[Cu(C<sub>3</sub>H<sub>5</sub>NO<sub>2</sub>S)(H<sub>2</sub>O)]⁻(aq) (distorted T-shaped, singlet, ligand bound by 1 amine N and 1 thiol S; ligand, in any protonation state: L-cysteinate) was studied in B3LYP-D4/C-PCM with no outer waters, where its Cu–N_amine bond distance equals 2.189 Å, its bond length from Cu to the ligand's thiol S equals 2.209 Å and its Cu–O(water) bond distance equals 2.038 Å.